{"formula": "monoclinic Sn₂PbSi", "sg": "P2₁/m, monoclinic", "case": "Sb replacing Pb, 1/8 substitution", "xc": "DFT-LDA", "DOS within ~0.4 eV of E_F [states/eV per atom]": 0.155}
{"formula": "monoclinic YSc₂In₃AlGaN₈", "sg": "Cm, monoclinic", "xc": "DFT-LDA", "effective mass of electrons [m0]": 0.40}
{"formula": "rhombohedral Mg₃ZnO₄", "sg": "R3̄m, rhombohedral", "xc": "DFT (PBE)", "length of lattice vector a [angstrom]": 3.024, "c [angstrom]": 29.56}
{"formula": "rhombohedral ScAl₃O₆", "sg": "R3, rhombohedral", "case": "Ge replacing Sc, 1/4 substitution", "xc": "PBE0", "calculated widest band gap in the vicinity of the Fermi level [eV]": 3.516, "calculated gap between the highest occupied and lowest unoccupied levels [eV]": 2.147, "total spin magnetic moment of the cell [μ_B]": 1, "highest spin moment of any atom [μ_B]": 0.353}